Ti2V2C3 in R-3m; r2SCAN; D_calc 5.30 g/cm3; cohesive energy 6.74 eV atom⁻¹; D(EF) 0.269 per eV per atom
MnCdI4 in C2/m; r2SCAN+U+rVV10; D_calc 5.34 g/cm3; formation energy ΔEcp relative to the most competing phases 3 meV/atom
PbCaBa in Pnma; r2SCAN+rVV10; D_calc 5.57 g/cm3; formation energy ΔEcp relative to the most competing phases -53 meV/atom; cohesive energy 3.30 eV atom⁻¹
CaF2 in Fm-3m; r2SCAN; D_calc 3.22 g/cm3; cohesive energy 5.53 eV atom⁻¹; vs measured: density = 3.2 g/cm³ (fluorite, specific gravity), cohesive energy = 370.6 kcal/mol